Simulation summary

r2SCAN+D3(BJ) predicts that tetragonal Ag5Au2 (I4/mmm, no. 139) (ε_biax = +2% in the (100) plane) (remark: doubtful: the k-mesh, or the interpolation on it, may be too coarse) has a density of states N(E) averaged over approximately EF ± 0.2 eV of 0.236 states/eV per atom.